Calculations on O migration by the vacancy mechanism in fergusonite LuNbO4 (C2/c) (charge: -2, path: the easiest that leads in all three directions) with r²SCAN on a learned potential's paths yield a migration energy for three-dimensional diffusion of 0.79 eV.

With r²SCAN+rVV10, we obtain for the (10-1) surface of Cs6GaSb3 (P21/m) (ending in Cs over Cs and Ga) an outward relaxation of surface Cs atoms relative to the slab center of 0.06 Å.

Calculations on the (102) surface of Cd2SeS (I-42d) (ending in Cd2SeS over Cd2SeS, from the bulk band edges) with hybrid DFT (HSE06) yield an ionization potential (IP) of 6.45 eV.

Calculations on an interstitial hydrogen atom in B6BrK3O10 (R3m) with hybrid DFT (HSE06) yield a transition level ε(+/−) measured from the VBM of 3.38 eV and a transition level ε(+/−) measured down from the CBM of 3.27 eV.

With PBE0, we obtain for a pair made of an aluminum vacancy and silicon at the aluminum position in alpha-Al2O3 (remark: Si_Al–v_Al can rearrange into a lower defect) a transition level ε(+/0) measured from the VBM of 1.57 eV, a transition level ε(0/−) measured from the VBM of 1.72 eV and a transition level ε(−/2−) measured from the VBM of 2.03 eV.

With hybrid DFT (HSE06), we obtain for the (111) facet of barium strontium sulfide Ba3SrS4 (P4/mmm) (terminated by BaS over SrS, from the bulk band edges) an EA of 1.86 eV.

Calculations on carbon at the nitrogen position in N2O3Ti3 (Cmcm) with r²SCAN with HSE06 band edges (remark: further charges may be stable) yield a transition level ε(3+/−) measured from the VBM of 1.44 eV and a transition level ε(3+/−) measured down from the CBM of 1.30 eV.

Calculations on P on Si's site next to interstitial F in zinc-blende SiGe (F-43m) (an ordered alloy) with hybrid DFT (HSE06) (remark: P_Si–F_i(+2) can rearrange into a lower defect; P_Si(+1) can rearrange into a lower defect; F_i(+1) can rearrange into a lower defect; F_i can rearrange into a lower defect) yield an association energy (P_{Si}^+ + F_{i}^+ → (P_{Si}–F_{i})^2+, positive means attraction) of -0.28 eV.

With PBE0, we obtain for a pair made of boron at the beryllium position and boron at the beryllium position in wurtzite BeO an association energy (B_{Be}^+ + B_{Be}^+ → (B_{Be}–B_{Be})^2+, positive means attraction) of -0.80 eV, an association energy (B_{Be}^- + B_{Be}^+ → (B_{Be}–B_{Be})^0, positive means attraction) of 1.90 eV and an association energy (B_{Be}^- + B_{Be}^- → (B_{Be}–B_{Be})^2-, positive means attraction) of 1.45 eV.

Calculations on an interstitial hydrogen atom in AsS2 (P2_1) with r²SCAN+rVV10 with HSE06 band edges (remark: further charges may be stable) yield a 0–0 transition energy for hole capture starting from charge state -1 of 1.33 eV, an E_rel (h⁺ capture at q = -1) of 0.82 eV, a vertical emission energy for radiative hole capture by the -1 state of 0.51 eV and a luminescence band width at 300 K for capture of a hole by the defect with charge -1 of 0.49 eV.

Calculations on the (101) facet of zirconium nickel indium antimonide Zr2Ni2InSb (I-42d) (terminated by a half layer of Ni over ZrSb, from the bulk band edges) with hybrid DFT (HSE06) yield an ionization potential (IP) of 4.28 eV.

Calculations on a BaN6(101) slab (P2_1/m) (terminated by 2 N over N) with DFT (r2SCAN) yield a γ_surf of 0.32 J m-2.